compound  space group  case  method  remark  E − E(Cm) [meV atom⁻¹]
2H-SiC  P63mc  started as wurtzite  PET-OMat-S (machine-learned potential)  -  -593.0
MgZn2O3  Imm2  -  PBEsol  -  -0.75
SiSn  Fm-3m  -  PET-MAD-S 1.6 (machine-learned potential)  -  323.6
trigonal MgZnO2  P3m1, trigonal  -  WC  doubtful: it includes the strain energy of another functional's geometry  -1.19
hexagonal SiGe  P63/mmc, hexagonal  -  PET-OMat-S (machine-learned potential)  -  373.8
NaLaZr2O6  Imm2  -  PBEsol  -  -22.20
Zn2SSe  R3m  -  Stillinger-Weber (force field)  -  3.42
ilmenite-type zinc tin trioxide  -  -  PBEsol  doubtful: it includes the strain energy of another functional's geometry  -155.2